Simulation summary

With B3LYP-D4/C-PCM with no outer waters, we obtain for [Au(SO$_{4}$)$_{2}$]3- in aqueous media (linear, singlet, ligand bound by 2 sulfuryl O; ligand, in any protonation state: sulfate) a zero-point energy (ZPE) of 87.1 kJ/mol and a CN(Au) of 2.